La₅YO₉ (space group R3), under biaxial strain of +1.2% in the (0001) plane; DFT (PBEsol) (remark: doubtful); reciprocal of the direction-averaged inverse hole effective mass 2.198 m0
smithsonite (ZnCO₃), at p = 10 GPa; optB88-vdW; reciprocal of the direction-averaged inverse hole effective mass 1.647 m0
CdSnO₃ (space group C2/m), -2.4% [010] uniaxial strain; TPSS (remark: doubtful); reciprocal of the direction-averaged inverse hole effective mass 1.220 m0
SnGe3Se4 (space group Pm); DFT-LDA; reciprocal of the direction-averaged inverse hole effective mass 0.388 m0
Ga₂Al₃As₄P (space group R3m); DFT (PBE); reciprocal of the direction-averaged inverse hole effective mass 0.179 m0
GaAlO₃ (space group R32), using the InAlO₃ cell parameters; r2SCAN meta-GGA (remark: doubtful); reciprocal of the direction-averaged inverse hole effective mass 1.721 m0
Sn₄S₅Se₃ (space group Cm), under biaxial strain of -3% in the (001) plane; DFT-LDA (remark: doubtful: the gap is so narrow that the bands may be inverted); reciprocal of the direction-averaged inverse hole effective mass 0.593 m0
InGa2Al2P5 (space group R3m), -1.5% biaxial strain in the (11-20) plane; DFT (PBEsol); reciprocal of the direction-averaged inverse hole effective mass 0.308 m0; ΔE vs. the undeformed cell 5.224 meV/atom; average in-plane stress (tensile positive) -2.575 GPa
TiSiC₂ (space group P3m1), biaxially strained by +2% in the (0001) plane, cell otherwise fixed; DFT-LDA (remark: doubtful); reciprocal of the direction-averaged inverse hole effective mass 1.435 m0
IF₃ (space group Cmc2₁); DFT-LDA; reciprocal of the direction-averaged inverse hole effective mass 1.393 m0
WMo₃S₈ (space group P6̄m2), +1.5% [112̄0] uniaxial strain; DFT-LDA; reciprocal of the direction-averaged inverse hole effective mass 0.696 m0
KCuH₂O₂ (space group C2), at p = 5 GPa; PBE+D3(BJ) (remark: doubtful); reciprocal of the direction-averaged inverse hole effective mass 3.604 m0